Computed values

Crystal & Space group & Method & Volume [Å³ per atom] \\
\hline
AuIn$_4$Te$_2$ & P$\bar{3}$m1, No. 164 & r²SCAN+rVV10 & 28.3 \\